[rVV10] BaSrTl4Se4 (space group P2/m), on the lattice of BaSrTl4S4: electron effective mass = 0.40 m0
[DFT-PBEsol] AlBiO3 (space group C2/m), -2% biaxial strain in the (001) plane: electron effective mass = 0.72 m0
[r²SCAN+D3(BJ)] CBrN (space group No. 107): electron effective mass = 0.74 m0
[DFT (r2SCAN)] K3Mg2F7 (space group No. 139), ε_biax = -1% in the (001) plane: electron effective mass = 0.62 m0
[DFT (r2SCAN)] Na4Y2ScInSe8 (space group C2/m): electron effective mass = 0.23 m0
[DFT (r2SCAN)] RbPbCl3 (space group No. 148): electron effective mass = 0.84 m0
[SOGGA11] tetragonal CaTiO3 perovskite, uniaxial [110] strain of +1.5% (remark: doubtful): electron effective mass = 0.83 m0
[WC] MgZn5S6 (space group C222): electron effective mass = 0.18 m0
[DFT (r2SCAN)] LiHfRhGe (space group No. 216): electron effective mass = 0.59 m0
[optB88-vdW] RbKCu4Cl4I2 (space group No. 6), ε_biax = +3% in the (100) plane: electron effective mass = 0.37 m0
[DFT-PBEsol] SnSi4O9 (space group No. 5) (remark: doubtful): electron effective mass = 1.54 m0
[GLLB-SC] ordered Ga0.75Al0.25N (space group No. 156), uniaxial [0001] strain of +1.6%: electron effective mass = 0.22 m0
[GLLB-SC] Li2BeSnSe4 (space group No. 82), pressurized to 0.5 GPa (remark: doubtful): electron effective mass = 0.37 m0
[DFT-PBEsol] YGaN2 (space group No. 12), same cell size and shape as YInN2: electron effective mass = 0.13 m0
[DFT (r2SCAN)] CuPt-ordered Ga2PAs (space group R3m): electron effective mass = 0.13 m0
[DFT (r2SCAN)] AgAuB2S4 (space group I-4): electron effective mass = 0.31 m0
[HSE06+D3] CBr4 (space group No. 121): electron effective mass = 1.43 m0
[DFT-PBEsol] InAl4BAs6 (space group No. 8) (remark: doubtful: the gap is so narrow that the bands may be inverted): electron effective mass = 0.13 m0
[DFT (r2SCAN)] SrCdGe2As4 (space group No. 1): electron effective mass = 0.13 m0
[HSE06+D3(BJ)] C16H6Cl2N4 (space group No. 14): electron effective mass = 2.65 m0
[DFT (r2SCAN)] LuSbO3 (space group R3m): electron effective mass = 0.65 m0
[r²SCAN+rVV10] AlGeTe3 (space group No. 162) (remark: doubtful): electron effective mass = 0.40 m0
[hybrid DFT (HSE06)] LiNbRhTl (space group No. 216): electron effective mass = 2.86 m0
[DFT (r2SCAN)] CuAlTe2 (space group No. 122), ε_biax = +3% in the (001) plane: electron effective mass = 0.13 m0
[hybrid DFT (HSE06)] CsBe4As3 (space group No. 123), uniaxial [001] strain of -1.5%: electron effective mass = 0.34 m0
[vdW-DF3-opt1] C13H6F4O4Te (space group No. 19): electron effective mass = 3.51 m0
[LMBJ] ordered AlAs0.25Sb0.75 (space group No. 121): electron effective mass = 0.25 m0
[r²SCAN+D3(BJ)] C6H8N10O10 (space group P-1), +1% biaxial strain in the (001) plane: electron effective mass = 4.27 m0
[vdW-DF-C09] Cs4Sn2Cl4IBr3 (space group No. 38): electron effective mass = 0.27 m0
[MS0] open-framework Si (Si24) (space group No. 63), uniaxial [001] strain of +1.6%, laterally clamped: electron effective mass = 0.32 m0 [experimental value: unstrained Si (phase not stated): electron mass 0.19 m_e (light electrons (smaller of two masses))]
[DFT (LDA)] Sn3Ge3Se5Te (space group No. 99) (remark: doubtful: the gap is so narrow that the bands may be inverted): electron effective mass = 0.17 m0
[TM] NiPtO4 (space group No. 164) (remark: doubtful: the gap is so narrow that the bands may be inverted): electron effective mass = 1.17 m0